Computed values

the second intermediate in the aqueous cleavage of the Si-N bond of Si(NH2)2(OH)-NHSiH3 (a cluster model of silicon nitride) by H3PO4, 3 further explicit waters, etchant at 1 mol/L, associative path; at this point: adduct
functional: ωB97M-V/SMD//B3LYP-D4
Si–N(leaving group) Wiberg bond index: 0.79
IAO charge q(N) of the leaving atom: -1.18 e

magnesium oxide, Ga substitutional on Mg neighboring a Ga substitutional on Mg, charge +1, spin 1/2, about C2v symmetry, nucleus: O with 2 Ga at 2.03 to 2.27 Å and 4 Mg at 2.05 to 2.21 Å, 2.27 Å from the atom with the most spin, mean of 2 alike
functional: DD-PBE0 on HSE06 geometries
remark: this charge is never the stable one
¹⁷O Fermi contact term: -146 MHz
¹⁷O dipolar hyperfine coupling T (A∥ = a<sub>iso</sub> + 2T): -11.1 MHz
C<sub>Q</sub>(¹⁷O): -2.42 MHz
∫(ρ↑ − ρ↓) dV over the atom's Voronoi cell: 0.082 electrons

cubic scandium trialuminide (Pm-3m, no. 221), randomly distributed substitutional W on Al sites, 2.9 defects per 100 lattice sites, i.e. 4% of the Al sublattice
functional: PBEsol
shortest W–W distance: 2.53 Å
d<sub>min</sub>(W–Sc): 2.86 Å
d<sub>min</sub>(W–Al): 2.75 Å
shortest Sc–Sc distance: 4.00 Å
d<sub>min</sub>(Sc–Al): 2.81 Å
shortest Al–Al distance: 2.74 Å

an N vacancy with added O near the interface of SiO2 on the polar faces of Al0.25Ga0.75N, 1.3 Å into the Al0.25Ga0.75N from interface 1, the metal face, (0001), of Al0.25Ga0.75N against SiO2
functional: HSE06
remark: one site in one model; this method missed its lab check
one third of the trace of the 69Ga hyperfine tensor A, atom with the most spin, charge state 0: 5081.6 MHz